Simulation summary

Formula; Space group; Case; Theory; Remark; Result; lab value
A15 V₃Ir; -; Pt atom occupying an Ir lattice site, 12.5% Pt substitution; DFT (r2SCAN); -; density of states within about 0.4 eV of the Fermi energy 0.768 states/eV per atom; -
EuI₂ (100) surface; Pnma; 12.1 Å thick film; DFT (PBEsol); -; electron affinity χ 2.94 eV; -
Ti₃Cu₄; I4/mmm; -; DFT (r2SCAN); -; "cell parameter a 3.114 angstrom; cell length c 19.79 angstrom"; a = 3.13, c = 19.94 Å (tetragonal)
LaTi₂Rh₂; I4/mmm; Lu atom occupying a La lattice site, 1 of 5 replaced; hybrid DFT (HSE06); -; density of states within about 0.4 eV of the Fermi energy 0.725 states/eV per atom; -
TeO₂; Ima2; N atom occupying an O lattice site (site 2 of 3), 1 of 32 replaced; MS1; doubtful: it includes the strain energy of another functional's geometry; substitutional energy 4.42 eV; -
GdCu₄In; F4̄3m; neutral In-site vacancy, 24-atom simulation cell; hybrid DFT (HSE06); -; calculated ε(lowest unoccupied) − ε(highest occupied) 0.000 eV; -
SnGe₁₁; R3; neutral Sn-site vacancy, supercell size: 48 atoms, chemical potential limit: Sn-rich; PET-MAD-S 1.6 (machine-learned potential); -; E_f 2.43 eV; -
Li2MnTeO6; C2; -; OFR2; doubtful: it includes the strain energy of another functional's geometry; heat of formation -1.67 eV/atom; -
LaTa₂Ru₃; P4/mmm; neutral La-site vacancy, 24-atom simulation cell; MS-PBEl; -; density of states within about 0.4 eV of the Fermi energy 0.591 states/eV per atom; -
MgRh₂PdB; P4/mmm; neutral B antisite on the Pd site, 30-atom simulation cell; r2SCAN+SOC; -; density of states within about 0.4 eV of the Fermi energy 0.602 states/eV per atom; -
Na₂ZrGe₂SO₆; P1; dopants far apart; hybrid DFT (HSE06); doubtful: the reference from which the result counts may be unsound; E_int of the pair (< 0 for attraction) 0.686 eV; -
HfPdSi (101̄0) surface; P6̄2m; 13.2 Å thick film; DFT (r2SCAN); -; specific surface energy 2.04 J/m²; -
NiCu₂Al₂; -; (0001)-oriented slab, ~10 Å thick, indexed on the ordered crystal's axes, outermost Al replaced by Mn; hybrid DFT (HSE06); -; net magnetization 1.93 μB/atom; -
hexagonal MnCoGe; -; Au atom occupying a Co lattice site, 1 of 12 replaced; DFT (r2SCAN); -; "density of states within about 0.4 eV of the Fermi energy 0.449 states/eV per atom; spin polarization near the Fermi level -14.05 %; largest local spin magnetic moment μ_spin 3.731 μ_B"; -
Zn4SnGeO8; I-4m2; Al substituting for Zn, 1 in 8; DFT (PBEsol); -; "calculated largest Eg near the Fermi energy 0.701 eV; calculated ε(lowest unoccupied) − ε(highest occupied) 0.000 eV"; -
ReCr₂O₆; P4₂/mnm; -; TASK; -; net magnetization 0.78 μB/atom; -
4Ha-NbSe₂; -; -; MS-B86bl; -; density of states within about 0.4 eV of the Fermi energy 0.720 states/eV per atom; -
In₂B₂₅P₂₇; Imm2; dopants close together; hybrid DFT (HSE06); -; closest separation of the In atom pair 3.158 angstrom; -
double perovskite Sr₂LuNbO₆; -; neutral Sr-site vacancy, vs. pure elements, 40 atoms/cell; WC; doubtful: it includes the strain energy of another functional's geometry; E_f 9.09 eV; -
TaW3S5Se3; Pm; -; r2SCAN+D3(BJ); -; "cell parameter a 5.640 angstrom; b-axis lattice constant 3.258 angstrom; cell length c 12.60 angstrom"; -
Rb₂InBiBr₆; R3; Ba atom occupying a Rb lattice site (site 1 of 2), 1 of 6 replaced; hybrid DFT (HSE06); doubtful: the cells may be in different spin or electronic states, so their differences needn't come from the stated change; "calculated largest Eg near the Fermi energy 1.590 eV; calculated ε(lowest unoccupied) − ε(highest occupied) 0.000 eV"; -
VIr2Co; P4/mmm; -; DFT (r2SCAN); -; density of states within about 0.4 eV of the Fermi energy 0.620 states/eV per atom; -
Hf₃PtSe₈; C2/m; neutral H in an interstitial position, 36-atom simulation cell; DFT (r2SCAN); -; "calculated largest Eg near the Fermi energy 0.216 eV; calculated ε(lowest unoccupied) − ε(highest occupied) 0.000 eV"; -
NiSi2; Fm-3m; Na substituting for Ni, 1 in 8; DFT (r2SCAN); -; "mean dopant–neighbour distance over the 8 closest atoms 2.598 angstrom; per-atom volume change ΔV/V0 5.687 %"; -
MgRuCoGe; F-43m; (110) surface, 6.3 Å film; r2SCAN+rVV10; doubtful: the cells may be in different spin or electronic states, so their differences needn't come from the stated change; specific surface energy 1.73 J/m²; -
Hg5Se2Te3; I-4m2; -; DFT (PBEsol); -; incompressibility 46 GPa; -
Sc₅Sb₄Te; I4/m; -; DFT (r2SCAN); -; "cell parameter a 9.311 angstrom; cell length c 5.891 angstrom; volumetric mass density 5.459 g/cm3; ⟨dNN⟩ 2.914 angstrom; minimum interatomic distance 2.907 angstrom"; -
Al6AsSb5; Cm; -; hybrid DFT (HSE06); -; "calculated largest Eg near the Fermi energy 1.569 eV; calculated ε(lowest unoccupied) − ε(highest occupied) 1.569 eV"; -
Ba2SrTaO6; C2/m; (010) surface, 6.0 Å film; hybrid DFT (HSE06); -; density of states within about 0.2 eV of the Fermi energy 0.681 states/eV per atom; -
Rb₂PdSSe (100) surface; Imm2; 7.4 Å thick film; DFT (PBEsol); -; ionization energy 2.84 eV; -
Ba₂MgCu₂; P4/mbm; neutral Cu-site vacancy, 40-atom simulation cell; DFT (r2SCAN); doubtful: the cells may differ in a second way, such as a distortion that only some of them made, so their differences needn't come from the stated change; density of states within about 0.4 eV of the Fermi energy 0.723 states/eV per atom; -
Zr₄AuAg (110) surface; P4/mmm; 9.2 Å thick film; r2SCAN+rVV10+SOC; -; electron work function 3.88 eV; -